First-principles data

| Compound | Space group | Case | Functional | Result |
|---|---|---|---|---|
| PtK2 | Fm-3m | cesium substitutional on potassium (Cs(K)), 1 out of 16 | PBE0 | calculated largest Eg near the Fermi energy 2.786 eV; calculated energy separation between the highest filled and lowest empty states 2.786 eV |
| TiAgCu4 | F-43m | Li substituting for Cu, 1 in 16 | r²SCAN | cell length a 6.809 Å; average of the 6 shortest interatomic distances from the doping site 2.383 Å; change in average atomic volume -0.022 % |
| Hf2Se3 | R-3 | - | PET-MAD-S 1.6 (machine-learned potential) | E_form -1.45 eV atom⁻¹ |
| PtHfS4 | C2/m | 2D form, 1L nanosheet | HSE06+D3(BJ) | calculated energy band gap 2.19 eV |